Calculated properties

[r2SCAN] intermetallic In8Pb2Sn (P-3m1, No. 164): atomic volume = 27 Å³/atom
[r2SCAN] B2 LaMg (Pm-3m), (210) surface: work function Φ = 3.1 eV
[r2SCAN+rVV10] YBiTe (P4/nmm): mass per unit volume = 7.97 g/cm³, ΔE vs. competing phases = -13 meV per atom, cohesive energy (E_coh) = 4.33 eV/atom, density of states at the Fermi energy = 0.12 per eV per atom
[r2SCANh] Ca6La6ScGa6Al6Hf6SbO48 (R-3, No. 148): magnetic moment per atom = 0.0 μ_B/atom